{"formula": "an O vacancy near the interface of SiO2 on the polar faces of 4H-SiC", "case": "5.3 Å into the amorphous SiO2 from interface 2, the C face, (000-1), of 4H-SiC against SiO2, at a site bonded to 2 Si", "xc": "r2SCAN", "remark": "one site in one model; the same calculation in HSE06 missed its lab check", "thermodynamic transition level ε(+2/0) relative to the 4H-SiC valence band maximum [eV]": 0.01}